Calculated properties

* the gas-phase dissociative ionization e⁻ + PEt2 → PEt⁺ + C2H5 + 2 e⁻: ωB97M-V//ωB97X-D3(BJ) (remark: not checked against measurements) thermochemical threshold energy at 0 K 10.81 eV